orthorhombic ZnCd₂SeSTe (space group #44) / r²SCAN+rVV10 (remark: doubtful: it includes the strain energy of another functional's geometry) / energy of mixing from Cd2ZnS2Te and Cd2ZnSe2Te in the I-4m2 structure: 3.198 meV/atom